Formula	Space group	Functional	Result
Ce2CsS6	Amm2, No. 38	r2SCAN+rVV10	net magnetic moment 0.1 μB per atom
CaGe2S4	Pnma, No. 62	r2SCAN meta-GGA	electrons per atom (filled shells, Ge 4s) 1.6; band centre from the valence band top (filled shells, Ge 4s) -7.88 eV; electrons per atom (filled shells, Ge 4p) 1.9; electrons per atom (filled shells, S 3p) 4.8; band centre from the valence band top (filled shells, S 3p) -2.78 eV
GaScY2C	P4/mmm, No. 123	r2SCAN meta-GGA	nearest neighbours (Sc–C) 2.25 Å; nearest neighbours (Y–C) 2.43 Å; nearest neighbours (Y–Ga) 3.31 Å
GaCuPtRh	F-43m, No. 216	r2SCAN meta-GGA	plasma frequency 5.36 eV; rms Fermi velocity 6.48 ×10⁵ m/s; resistivity times mean free path 13.6 ×10⁻¹⁶ Ω m²